First-principles data

At the r²SCAN level, orthorhombic La$_{2}$Cu (Cmcm) shows a σ$_{abs}$/V for a small spherical nanoparticle in water at λ = 400–700 nm of 20 μm²/μm³ and a σ$_{abs}$/V for a small spherical nanoparticle in water at λ = 700–1350 nm of 4.3 μm²/μm³.